Calculated properties

Compound, Symmetry, System, Method, Remark, Result
θ-aluminium oxide, C2/m, "complex formed by gallium replacing aluminum and a vacant aluminum site (Ga_{Al}–Va_{Al}), charge -2, spin 1/2, on the Al site with 4 O at a mean 1.77 Å and the Al site with 4 O at a mean 1.77 Å, about C1 symmetry, nucleus: O with 4 Al at 1.80 to 2.07 Å, 2.62 Å from the atom with the most spin", HSE06, -, ¹⁷O HFC principal value Aii (lowest in magnitude) -0.88 MHz; ¹⁷O principal hyperfine coupling constant (middle by magnitude) -0.93 MHz; largest-magnitude principal value of the ¹⁷O hyperfine tensor -18.0 MHz; A_iso^core(¹⁷O) 4.38 MHz
zinc-blende gallium(III) arsenide, F-43m, "antimony replacing gallium (Sb_{Ga}), charge +1, 1 unpaired electron", PBEsol (partly with r2SCAN force constants) + T-matrix, "not checked against measurements; the defect's scattering is probably a little low; a charged defect's resonance can depend on the cell's size; leaves out scattering by the defect's spin or reorientation; from a small supercell, whose images affect the defect strongly", "frequency of the lowest phonon-scattering resonance, sharp or broad, determined from scattering phase shifts 1.4 THz"
CH3CH2CH* → CH3CH2C* + H* on Rh(100), -, -, harmonic transition-state theory on RPBE//rev-vdW-DF2, -, "200 °C forward rate constant, log10(k/s⁻¹) 12.2; 300 °C forward rate constant, log10(k/s⁻¹) 12.4; 400 °C forward rate constant, log10(k/s⁻¹) 12.5; log10 of the reverse rate coefficient in s⁻¹ per surface site at 300 °C, for unit coverages of the reacting species 5.5"
α-cristobalite SiO2(101) with 4.9 single silanols per nm², -, "reaction O-H* + ZrBr4 → O-ZrBr3* + HBr (first ligand exchange), 1.63 nm² cell", r2SCAN+rVV10, -, "d_Zr–O (newly formed bond, final state) 1.92 Å"
non-crystalline In–Ga–Zn oxide with [In]:[Ga]:[Zn] = 1:3:6, -, "O atom (neighbours Ga at 1.81 Å (which has 4 O), Zn at 1.90 Å (4 O), Zn at 1.97 Å (4 O); 2.46 Å from the defect) at an O vacancy (charge 0; the missing O was bonded to 2 Ga and 2 Zn; nearest metals Ga at 1.5 Å, Zn at 1.6 Å, Zn at 2.3 Å, Ga at 2.7 Å and Ga at 3.5 Å), 1 eV broadening, energy scale calibrated to ZnO's measured peak", r2SCAN with half a core hole, not checked against measurements; a learned potential made the glass, O K-edge XAS peak cross-section (1st of 3 peaks) 0.50 Mb; X-ray absorption cross-section σ at the 2nd of 3 O K-edge peaks 1.35 Mb; photoabsorption cross-section σ at the 3rd of 3 O K-edge peaks 0.62 Mb
MoSi2, I4/mmm, "S migration by the interstitial mechanism, in the fastest direction, within the (001) plane, under 1 bar of S2, as if the solution stayed dilute and no compound formed", r2SCAN + harmonic transition-state theory, not checked against measurements, log₁₀ of the permeability Φ (atoms m⁻¹ s⁻¹) at 100 °C -77.3; log₁₀ of the permeability Φ (atoms m⁻¹ s⁻¹) at 400 °C -35.2; log₁₀ of the permeability Φ (atoms m⁻¹ s⁻¹) at 800 °C -15.6
Ti_Ga-doped α-Ga2O3 (R-3c) at 3.12% Ga-site occupancy (1.3×10^21 cm^-3), -, "periodic array of neutral dopants, at the undoped r2SCAN lattice, site symmetry 1, no spin-orbit coupling", TASK on r2SCAN geometries, "not checked against measurements; another form is close in energy, and other methods may prefer it", mean energy of the second-lowest majority-spin Ti d level in the conduction band relative to the VBM 7.39 eV; bottom of the second-lowest majority-spin Ti d level in the conduction band above the valence band edge 7.04 eV; upper edge of the second-lowest majority-spin Ti d resonance in the conduction band relative to the VBM 7.82 eV; filling of the second-lowest majority-channel Ti d resonance in the conduction band 0.0 %; fraction on the titanium atom of the second-lowest majority-spin Ti d level in the conduction band 53 %
B-niobia, -, nickel in an interstitial position (Ni_{i}), r²SCAN, a lower state may be missing, "number of unpaired spins in charge state +4 0.0; number of unpaired spins in charge state +3 1; number of unpaired spins in charge state +2 2; number of unpaired spins in charge state +1 1; number of unpaired spins in charge state 0 0.0; local magnetic moment on the Ni atom in charge state +3, within its PAW sphere 0.82 Bohr magnetons"
"the aqueous cleavage of the Si-H bond of Si(OH)-H on an edge of a ten-atom cage cut from silicon and capped with H, as on a (100) face (a cluster model of silicon) by F⁻ with NH4⁺", -, "3 further explicit waters, etchant at 1 mol/L, its parts already together, associative path", ωB97M-V/SMD//B3LYP-D4, this method missed its lab check; the vibrations don't confirm a saddle, electronic energy of TS1 (Si–F bond formation) relative to the isolated reactants -28.4 kJ/mol
monoclinic HfO2(010) between tungsten(110) electrodes, -, W atom (bonded to 10 W at 2.65 to 3.15 Å and 1 Hf at 3.15 Å; 3.8 Å from the defect's centre; in the electrode's outer plane) at N on O's site (1.5 Å outside the electrode's outer plane) in a stack, PBEsol ΔSCF on r2SCAN geometries, atoms' shifts narrowly missed their lab check; one small model of the interface; atoms move off their sites, "XPS binding-energy shift of W 4f from the same atom's defect-free value -0.46 eV; W 4f core-level shift in the initial-state approximation, with respect to the same atom in the absence of the defect -0.46 eV; W 4f ΔBE, final-state part (with defect minus without, same atom) 0.00 eV"
(11-20) facet of α-AlF3, -, "reaction Al* + F* + HCOOH(g) → Al(HCOO)* + HF(g) at a top Al atom (originally bonded to 5 F), 1.39 nm² cell", rev-vdW-DF2//r2SCAN+rVV10, not checked against measurements, reaction energy of the ligand's uptake -0.77 eV
Ge interfacial diffusion along the coincidence boundary between Cu(111) and 3C-SiC(111) terminated by Si, -, "matched at 13:9 surface cells, rotated by 13.9°, SiC strained by -1.4% and -1.4%", GGA-PBEsol, the same calculation in r2SCAN missed its lab check; an idealized interface, "Em of the Ge–vacancy complex on Cu sites, ∥ [-101] 0.93 eV; Em of the Ge–vacancy complex on Cu sites, ∥ [1-21] 0.93 eV"
hydroxylated (0001) surface of hexagonal La2O3 with 10.0 OH groups per nm², -, "surface O atom (bonded to 2 La, and to Ti of the adsorbate; level with the adsorbate-free surface's top heavy atom; one of 2 alike) beside the adsorbed product of the step O-H* + O-Ti(NMe2)3* → (O)2Ti(NMe2)2* + HNMe2 (earlier: Ti(NMe2)4 binds at O-H and loses NMe2 as HNMe2), coverage 0.83 per nm²", r2SCAN ΔSCF on r2SCAN+rVV10 geometries, "its lab check passed, but had no case like this; one of several forms of this termination; the surface is metastable, as it has a lower form; the substrate's O line converged slowly; the product may have lower forms; a little less sure, as it converged slowly", O 1s core-level shift with respect to the substrate line 1.06 eV; O 1s core-level shift from the substrate line (final-state part only) 0.21 eV
stannic oxide, P42/mnm, "rutile-type structure, in tension along [100], other stresses relaxed", r²SCAN, -, true tensile stress σ at ε = 1% 1.27 GPa; true tensile stress σ at ε = 2.5% 3.24 GPa; true tensile stress σ at ε = 5% 6.58 GPa; true tensile stress σ at ε = 7.5% 10.0 GPa; true tensile stress σ at ε = 10% 13.3 GPa; true tensile stress σ at ε = 12.5% 16.5 GPa
clean Co(0001), -, "Mo atom (bonded to 8 C, and to 4 Co of the surface) of intact adsorbed Mo(C6H6)2, coverage 1.19 per nm²", r2SCAN on r2SCAN+rVV10 geometries, "partly dissociated, with a bond stretched by over 18%", "Bader atomic charge q(Mo) in the electronic ground state 0.98 e; Bader charge on Mo in the core-hole state, including the charge of the hole 0.57 e; Mo local magnetic moment (spin part, ground state) 0.32 Bohr magnetons; site-resolved Mo spin moment after core-hole creation 0.31 Bohr magnetons; Bader electrons gained by the adsorbate upon core-hole creation (overestimates the charge transfer) 1.15"
non-crystalline In–Ga–Zn oxide with [In]:[Ga]:[Zn] = 1:2:1, -, "O atom (bonded to 1 In, 1 Ga and 2 Zn; to 1 In, 1 Ga and 1 Zn without the defect; 3.64 Å from the defect) at an O vacancy (charge 0; the missing O was bonded to 2 In, 1 Ga and 1 Zn; nearest metals Zn at 1.7 Å, In at 2.1 Å, In at 2.1 Å, Ga at 2.5 Å and In at 3.3 Å)", LAK on r2SCAN geometries, such values missed their lab check; a learned potential made the glass, ¹⁷O quadrupole coupling constant (C_Q) 1.82 MHz
the reaction CH2OH* → CH2* + OH* on Al-terminated D023-ZrAl3(110), -, -, harmonic transition-state theory on r2SCAN+rVV10//rev-vdW-DF2, the same calculation in rev-vdW-DF2 missed its lab check on barriers, "200 °C forward rate constant, log10(k/s⁻¹) 5.3; 300 °C forward rate constant, log10(k/s⁻¹) 6.8; 400 °C forward rate constant, log10(k/s⁻¹) 7.8; log10 of the reverse rate coefficient in s⁻¹ per surface site at 300 °C, for unit coverages of the reacting species -10.8"
β-ZrF4(100) with one added ZrF4 unit, -, "reaction ZrBr3* + F* + SiBr4(g) → ZrBr4* + SiFBr3(g) at the added Zr atom (originally bonded to 6 F), 1.54 nm² cell", rev-vdW-DF2//r2SCAN+rVV10, not checked against measurements; a state may be metastable, reaction energy of the ligand's uptake -0.09 eV
rutile TiO2, P42/mnm, "Os on Ti's site, charge +1, spin 3/2, about D2h symmetry, nucleus: Ti with 6 O at 1.91 to 2.01 Å, 3.6 Å from the atom with the most spin, mean of 4 alike", DD-PBE0 on HSE06 geometries, -, N↑ − N↓ in the atom's Voronoi cell 0.014 electrons
bare GaN(10-10) surface, -, "O atom (bonded to H and C; donating an H bond to N) of intact adsorbed acetylacetone (enol), coverage 1.01 per nm²", r2SCAN+rVV10, "at best metastable, as a reacted form is lower", internuclear distance of the oxygen-hydrogen bond 1.01 Å; internuclear distance of the oxygen-carbon bond 1.39 Å; H···N distance of the donated hydrogen bond 1.71 Å; height relative to the topmost heavy atom of the surface before adsorption 1.9 Å
gaseous MoO2H(iPr-amd)⁻, -, "doublet, anion of: (N,N'-diisopropylacetamidinato)hydridodioxomolybdenum", ωB97X-D3(BJ), -, center-to-ligand Mo-O separation 1.722 Å; center-to-ligand Mo-H separation 1.725 Å; shortest centre–ligand Mo–N bond distance 2.257 Å; maximum centre-to-ligand Mo–N distance 2.279 Å; H-Mo-N bond angle (min.) 90 °; max. bond angle H-Mo-N 91 °
non-crystalline Ga-Zn oxide of metal composition Ga:Zn = 1:2, -, "O atom (bonded to 1 Ga and 3 Zn; 2.98 Å from the defect) at an O vacancy holding one H (charge +1; as H on metal; the missing O was bonded to 4 Zn; nearest metals Zn at 1.7 Å, Zn at 1.9 Å, Zn at 2.1 Å, Zn at 2.4 Å and Zn at 3.4 Å)", LAK on r2SCAN geometries, such values missed their lab check; a learned potential made the glass, ¹⁷O quadrupole coupling constant (C_Q) -2.36 MHz
the gas-phase dissociative ionization e⁻ + Nb(SiMe3)F4 → Nb(SiMe3)F3⁺ (rearranged) + F + 2 e⁻, -, -, B2GP-PLYP-D3(BJ)//ωB97X-D3(BJ), not checked against measurements; a ground state's spin is unsure, thermochemical threshold at 0 K 12.44 eV
bixbyite In2O3, Ia-3, "B on O's site, charge +5, B relaxed off the site, like an interstitial beside a vacancy, no free-carrier scattering, 1e20 defects/cm³", r2SCAN + T-matrix and Boltzmann transport, this method missed its lab check on dopants that give free carriers; the defect's scattering is probably a little low, average phonon-defect scattering rate at 0.5 THz due to force-constant changes only 0.36 ns⁻¹; average phonon-defect scattering rate at 1 THz due to force-constant changes only 6.0 ns⁻¹; average phonon-defect scattering rate at 1.5 THz due to force-constant changes only 34 ns⁻¹; average phonon-defect scattering rate at 2 THz due to force-constant changes only 130 ns⁻¹; average phonon-defect scattering rate at 3 THz due to force-constant changes only 200 ns⁻¹; average phonon-defect scattering rate at 4 THz due to force-constant changes only 180 ns⁻¹